## YScSi2O7 (C2)
LDA results
atomic volume: 11.8 Å^3/atom

## AlSrGe(11-20) slab (P-6m2), 10.8 Å thick layer
LDA results
electronic density of states near the Fermi level (within about 0.2 eV): 0.429 states/eV per atom

## ZrO2 (P42/nmc), (100) surface, 3.6 Å film
PBE0@PBE results
VBM depth below vacuum: 7.82 eV

## NbSiC2(11-20) slab (P63mc), 8.0 Å thick layer
LDA results
remark: doubtful: it includes the strain energy of another functional's geometry
surface energy γ: 2.15 J m-2

## AlGa2As2Sb(010) slab (Imm2), 10.3 Å thick layer
LAK results
EA: 4.01 eV

## α-tantalum metal
PBEsol results
a: 3.280 Å
crystal density: 17.03 g/cm³
mean nearest-neighbor separation: 2.841 Å
average nearest-neighbor distance around Ta (CN = 8): 2.841 Å
measured: a = 3.3 Å (bcc, 298 K), density 16.654 g/cm³ (given as specific gravity)

## ordered Sn0.125Si0.875 (Pmm2)
PBEsol results
a: 3.934 Å
lattice constant b: 7.886 Å
unit-cell parameter c: 5.571 Å
crystal density: 3.030 g/cm³
mean nearest-neighbor separation: 2.380 Å
average nearest-neighbor distance around Sn (CN = 4): 2.550 Å

## W3NbS8 (Cm), two-dimensional crystal, 2L
r2SCAN+rVV10 results
electronic density of states near the Fermi level (within about 0.2 eV): 0.304 states/eV per atom

## cubic double perovskite TaScSr2O6
PBE results
E_f: -3.17 eV/atom

## HfNbTe4 (P-6m2)
rev-vdW-DF2 results
electronic density of states near the Fermi level (within about 0.4 eV): 0.642 states/eV per atom

## rock-salt zinc(II) oxide(001) slab, 14.9 Å thick layer
PBEsol results
VBM depth below vacuum: 5.17 eV
measured: ZnO (P63mc): ionisation energy 7.82 eV (photothreshold)

## LiNaSe (F-43m)
PBE results
electron effective mass m*: 0.26 m_0

## delta′-NbN (P63/mmc)
LDA results
remark: doubtful: it includes the strain energy of another functional's geometry
E_f: -1.76 eV/atom
measured: NbN (phase not stated): formation enthalpy -246.7 kJ/mol (298 K)

## GeSb2Se2Te2 (R3m), two-dimensional crystal, 1L nanosheet
WC results
electron effective mass m*: 0.10 m_0

## zinc-blende cadmium(II) sulfide(110) slab, 18.5 Å thick layer
r2SCAN results
VBM depth below vacuum: 6.25 eV
measured: CdS (phase not stated): ionisation energy 6.7 eV (single crystal, (110) face, 1x1 surface)

## Ge2Si5 (P1)
PBEsol results
calculated largest gap near E_F: 0.413 eV
calculated highest occupied to lowest unoccupied eigenvalue gap: 0.413 eV